GGA-PBEsol gives the (10-10) surface of N3 Ti2 Zr1 in P-3m1 (slab thickness = 8.0 Å) a mean distance to the nearest neighbour of 2.017 Å, a distance between the film's outermost nuclei of 6.770 Å and a shortest distance between two atoms of 1.923 Å. GGA-PBEsol gives Ge4 S7 Se1 in R3m a lattice constant a of 6.945 Å and a lattice constant c of 16.78 Å. PBE+D3 predicts that Cd1 S1 Se1 Te2 Zn3 in Cm has a mean electron effective mass of 0.10 electron masses. r²SCAN+D3(BJ) predicts that InGaSSe in R3m has a hole mass (harmonic mean over directions) of 0.329 m_e.